{"compound": "triclinic Ag7MnTiV7O8F32", "space_group": "P1, no. 1", "method": "r2SCAN", "remark": "the magnetic order is undecided", "largest atomic moment [μB]": 4.06, "magnetisation [T]": 0.08, "lead of parallel spins over the best other order [meV per magnetic atom]": 0.0}
{"compound": "Na3Ni2O6", "space_group": "C2/m", "method": "r2SCAN", "remark": "the magnetic order is undecided", "largest atomic moment [μB]": 0.13, "magnetisation [T]": 0.10}
{"compound": "cubic Pd7Se", "space_group": "Fm-3m, no. 225", "method": "HSE06", "largest atomic moment [μB]": 0.40, "magnetisation [T]": 0.24}
{"compound": "triclinic Al5Cr2V5O18", "space_group": "P-1, no. 2", "method": "r²SCANh", "largest atomic moment [μB]": 2.39, "magnetisation [T]": 0.00, "lead of parallel spins over the best other order [meV per magnetic atom]": -29}
{"compound": "Ba6CaNi2W3O18", "space_group": "I4/m", "method": "r2SCAN", "largest atomic moment [μB]": 1.67, "magnetisation [T]": 0.00, "lead of parallel spins over the best other order [meV per magnetic atom]": -15}
{"compound": "triclinic SrAg24Ni7F48", "space_group": "P-1, no. 2", "method": "r²SCAN+U", "largest atomic moment [μB]": 1.69, "magnetisation [T]": 0.06, "lead of parallel spins over the best other order [meV per magnetic atom]": -50}
{"compound": "tetragonal CeCo2Si2", "space_group": "I4/mmm, no. 139", "method": "r2SCAN", "largest atomic moment [μB]": 0.73, "magnetisation [T]": 0.07, "size of the spin polarisation at Fermi level [%]": 12}
{"compound": "tetragonal ordered Hf0.5Ti0.5Al", "space_group": "I4/mmm, no. 139", "method": "r2SCAN", "largest atomic moment [μB]": 0.47, "magnetisation [T]": 0.00, "size of the spin polarisation at Fermi level [%]": 0.00, "lead of parallel spins over the best other order [meV per magnetic atom]": -9}
{"compound": "orthorhombic Gd2Si2O7", "space_group": "Pnma, no. 62", "method": "r2SCAN", "remark": "the magnetic order is undecided", "largest atomic moment [μB]": 6.86, "magnetisation [T]": 0.00, "lead of parallel spins over the best other order [meV per magnetic atom]": 0.0}
{"compound": "triclinic Fe2Cr3O12", "space_group": "P-1, no. 2", "method": "r²SCAN+U+rVV10", "largest atomic moment [μB]": 3.92, "magnetisation [T]": 0.00, "lead of parallel spins over the best other order [meV per magnetic atom]": -8}
{"compound": "VCr2C2", "space_group": "Cmcm", "method": "r2SCAN", "largest atomic moment [μB]": 1.83, "magnetisation [T]": 0.00, "size of the spin polarisation at Fermi level [%]": 0.00, "lead of parallel spins over the best other order [meV per magnetic atom]": -116.9}
{"compound": "tetragonal Ba2SrLaRu2Nb2O12", "space_group": "P4_2/nnm, no. 134", "method": "r2SCAN", "largest atomic moment [μB]": 0.34, "magnetisation [T]": 0.04, "size of the spin polarisation at Fermi level [%]": 100, "lead of parallel spins over the best other order [meV per magnetic atom]": 5}
{"compound": "tetragonal Mn8Pt7Si", "space_group": "I4/mmm, no. 139", "method": "r2SCAN", "largest atomic moment [μB]": 3.92, "magnetisation [T]": 0.00, "size of the spin polarisation at Fermi level [%]": 0.00, "lead of parallel spins over the best other order [meV per magnetic atom]": -167}
{"compound": "monoclinic Ba2VI6", "space_group": "P2_1/c, no. 14", "method": "r²SCAN+U+rVV10", "remark": "the magnetic order is undecided", "largest atomic moment [μB]": 2.68, "magnetisation [T]": 0.10, "lead of parallel spins over the best other order [meV per magnetic atom]": 0.0}
{"compound": "tetragonal YHfAg6", "space_group": "P4mm, no. 99", "method": "r2SCAN", "remark": "the magnetic order is undecided", "largest atomic moment [μB]": 0.22, "magnetisation [T]": 0.00, "size of the spin polarisation at Fermi level [%]": 0.00, "lead of parallel spins over the best other order [meV per magnetic atom]": 0.0}
{"compound": "orthorhombic Ba4HO", "space_group": "Imma, no. 74", "method": "r2SCAN", "largest atomic moment [μB]": 0.12, "magnetisation [T]": 0.16, "size of the spin polarisation at Fermi level [%]": 85}
{"compound": "orthorhombic La3Si", "space_group": "Cmcm, no. 63", "method": "r2SCAN", "largest atomic moment [μB]": 0.17, "magnetisation [T]": 0.00, "size of the spin polarisation at Fermi level [%]": 0.00, "lead of parallel spins over the best other order [meV per magnetic atom]": -20}
{"compound": "KBa23Co7O36(NO4)", "space_group": "C2", "method": "HSE06", "remark": "the magnetic order is undecided", "largest atomic moment [μB]": 3.05, "magnetisation [T]": 0.05, "lead of parallel spins over the best other order [meV per magnetic atom]": 0.0}
{"compound": "trigonal Ce3C2N", "space_group": "P-3m1, no. 164", "method": "r2SCAN", "remark": "the magnetic order is undecided", "largest atomic moment [μB]": 0.19, "magnetisation [T]": 0.00, "size of the spin polarisation at Fermi level [%]": 0.00, "lead of parallel spins over the best other order [meV per magnetic atom]": -0.6}
{"compound": "rhombohedral SrMn4(PO4)6", "space_group": "R-3, no. 148", "method": "r²SCAN+U", "largest atomic moment [μB]": 2.61, "magnetisation [T]": 0.00, "lead of parallel spins over the best other order [meV per magnetic atom]": -4}
{"compound": "Tl4In2Cr3HfTi2Se16", "space_group": "P-1", "method": "r2SCAN", "remark": "the magnetic order is undecided", "largest atomic moment [μB]": 2.93, "magnetisation [T]": 0.04, "size of the spin polarisation at Fermi level [%]": 17, "lead of parallel spins over the best other order [meV per magnetic atom]": -5}
{"compound": "monoclinic NiV2O6", "space_group": "P2/m, no. 10", "method": "r²SCAN+U", "remark": "the magnetic order is undecided", "largest atomic moment [μB]": 1.68, "magnetisation [T]": 0.22, "lead of parallel spins over the best other order [meV per magnetic atom]": 0.0}
{"compound": "lammerite (Cu3(AsO4)2)", "method": "r2SCAN", "largest atomic moment [μB]": 0.68, "magnetisation [T]": 0.00, "lead of parallel spins over the best other order [meV per magnetic atom]": -16}
{"compound": "cubic Mg2NiPt", "space_group": "Fm-3m, no. 225", "method": "r2SCAN", "remark": "the magnetic order is undecided", "largest atomic moment [μB]": 0.56, "magnetisation [T]": 0.00, "size of the spin polarisation at Fermi level [%]": 0.00, "lead of parallel spins over the best other order [meV per magnetic atom]": -1}